Task: estimate the hybrid DFT (HSE06) result for Ge11Si in R3.
Answer: calculated widest gap near the Fermi level 0.490 eV and calculated gap between filled and empty levels 0.490 eV

Task: estimate the DFT-PBEsol result for Mg3WO6 in P2_1/c, No. 14.
Answer: volume 10.2 Å³/atom